Compound & Symmetry & System & Method & Remark & Result \\
\hline
ZnIn$_3$AsSe$_4$ & P1 & - & r2SCAN+rVV10 & - & formation energy -0.6 eV/atom \\
orthorhombic indium monosulfide & - & - & r2SCAN+U+rVV10 with the gap of HSE06, with independent particles & - & film's extinction coefficient k at 193 nm 1.96; film's refractive index n at 193 nm 1.91 \\
(001) Ti$_5$Ru$_3$ surface & P4/mmm & - & r2SCAN meta-GGA & - & surface energy 2.2 J/m2 \\
(010) GaSbS$_3$ surface & Cmc2$_1$ & - & r2SCAN+rVV10 & - & surface energy 0.1 J/m2 \\
Mn$_2$FeAl$_3$ & C2/m & - & r2SCAN meta-GGA & - & shear modulus 66 GPa; Young's modulus 165 GPa \\
Cu3Au-type Ni$_3$In & - & - & r2SCAN, with independent particles & - & film's extinction coefficient k at 193 nm 1.74; film's refractive index n at 193 nm 1.42 \\
SrGe2 & P-3m1 & - & r2SCAN, from the Fermi surface & - & mean plasma frequency 1.61 eV \\
(112) Li$_2$Sm$_2$Si$_3$ surface & Cmcm & - & r2SCAN meta-GGA & - & work function 3.7 eV \\
Mg3Ag2Ga9 & Immm & (130) surface & r2SCAN meta-GGA & - & surface energy 0.7 J/m2 \\
YInN$_2$ & Pmma & - & full matrix elements in PBEsol, on HSE06's bands & - & electron mobility from full matrix elements 390 cm²/(V s) \\
YZr3Ir2 & Fd-3m & - & r2SCAN meta-GGA & - & net magnetic moment 0.0 μB/atom \\
Sc$_2$InC MAX phase & - & - & r2SCAN, from the Fermi surface & - & mean plasma frequency 4.03 eV \\
Cu$_3$GeH & Pm$\bar{3}$m & - & r2SCAN+rVV10 & - & density 8.35 g/cm³; energy above competing phases 172 meV/atom; cohesive energy 3.59 eV/atom; states at Fermi level 0.22 per eV per atom \\
Mn$_3$O$_2$F$_4$ & P4$_2$/mnm & - & r2SCAN+U & - & net magnetic moment 0.0 μB/atom \\
scheelite strontium tungstate & I4$_1$/a & carriers: electrons & PBEsol, with HSE06's band energies & not converged & electron mobility from full matrix elements, along the best axis 3 cm²/(V s) \\
nickel stannate (NiSnO$_3$) & R$\bar{3}$ & - & Boltzmann equation in r2SCAN+U & without scattering by spins & ratio of the lattice thermal conductivity in r2SCAN+U at 300 K in the best direction to that in the worst 1.06; lattice thermal conductivity in r2SCAN+U at 300 K in the worst direction 13.69 W/(m K); mean lattice thermal conductivity at 300 K by the Boltzmann equation in r2SCAN+U 13.98 W/(m K) \\